When the gas-phase oxidative addition NbCp(CO)3 + CH3OH → NbH(CH3O)Cp(CO)3 is calculated with ωB97X-D3(BJ), the Hirshfeld charge on the Nb in the first reactant is 0.40 e, the O-H distance (reacting bond in the second reactant) is 0.96 Å, the O-H Mayer bond order (reacting bond in the second reactant) is 0.98 and the Hirshfeld charge on the O in the second reactant is -0.26 e.